I-Cu2WS4 (space group I-42m) / PBEsol, with the gap widened to HSE06's / electronic dielectric constant with a scissor shift to the HSE06 band gap: 6.1 / static dielectric constant ε0 with a scissor correction to the HSE06 gap: 6.5
O6Rb2TeTi (space group R3) / PBEsol, with the gap widened to HSE06's / electronic dielectric constant with a scissor shift to the HSE06 band gap: 3.2 / static dielectric constant ε0 with a scissor correction to the HSE06 gap: 9.7
chalcopyrite As2MgSn / PBEsol, with the gap widened to HSE06's / electronic dielectric constant with a scissor shift to the HSE06 band gap: 9.6 / static dielectric constant ε0 with a scissor correction to the HSE06 gap: 12.0
ordered Mg0.25Zn0.75Te (space group I-42m), carriers: holes / PBEsol, with the gap widened to HSE06's / electronic dielectric constant with a scissor shift to the HSE06 band gap: 7.0 / static dielectric constant ε0 with a scissor correction to the HSE06 gap: 9.9
CdAlAsSe (space group R3m), carriers: electrons / PBEsol, with the gap widened to HSE06's / electronic dielectric constant with a scissor shift to the HSE06 band gap: 7.2 / static dielectric constant ε0 with a scissor correction to the HSE06 gap: 9.8
ordered Mg0.5Zn0.5S (space group P-4m2) / PBEsol, with the gap widened to HSE06's / electronic dielectric constant with a scissor shift to the HSE06 band gap: 4.4 / static dielectric constant ε0 with a scissor correction to the HSE06 gap: 7.3
AgGaSe4Zn2 (space group I-42m) / PBEsol, with the gap widened to HSE06's / electronic dielectric constant with a scissor shift to the HSE06 band gap: 6.8 / static dielectric constant ε0 with a scissor correction to the HSE06 gap: 9.7
Cl2Zr (space group P6_3/mmc) / PBEsol, with the gap widened to HSE06's / electronic dielectric constant with a scissor shift to the HSE06 band gap: 8.2 / static dielectric constant ε0 with a scissor correction to the HSE06 gap: 8.4
AsErOZn (space group P4/nmm) / PBEsol, with the gap widened to HSE06's (remark: 4f levels left out) / electronic dielectric constant with a scissor shift to the HSE06 band gap: 9.4 / static dielectric constant ε0 with a scissor correction to the HSE06 gap: 30.3
HfS3Sn (space group Pnma) / PBEsol, with the gap widened to HSE06's / electronic dielectric constant with a scissor shift to the HSE06 band gap: 8.8 / static dielectric constant ε0 with a scissor correction to the HSE06 gap: 23.5
zinc-blende BP (space group F-43m) / PBEsol, with the gap widened to HSE06's / electronic dielectric constant with a scissor shift to the HSE06 band gap: 8.3 / static dielectric constant ε0 with a scissor correction to the HSE06 gap: 8.4
cotunnite-type BaBrCl / PBEsol, with the gap widened to HSE06's / electronic dielectric constant with a scissor shift to the HSE06 band gap: 3.1 / static dielectric constant ε0 with a scissor correction to the HSE06 gap: 13.6
OS3Zn4 (space group P-43m) / PBEsol, with the gap widened to HSE06's / electronic dielectric constant with a scissor shift to the HSE06 band gap: 5.2 / static dielectric constant ε0 with a scissor correction to the HSE06 gap: 9.4
Ga2MgN4Si (space group I-42m) / PBEsol, with the gap widened to HSE06's / electronic dielectric constant with a scissor shift to the HSE06 band gap: 4.6 / static dielectric constant ε0 with a scissor correction to the HSE06 gap: 9.0
CuZn2AlSe4 (space group I-42m) / PBEsol, with the gap widened to HSE06's / electronic dielectric constant with a scissor shift to the HSE06 band gap: 6.3 / static dielectric constant ε0 with a scissor correction to the HSE06 gap: 8.9
GaO3Sn (space group P-31m) / PBEsol, with the gap widened to HSE06's / electronic dielectric constant with a scissor shift to the HSE06 band gap: 4.0 / static dielectric constant ε0 with a scissor correction to the HSE06 gap: 11.5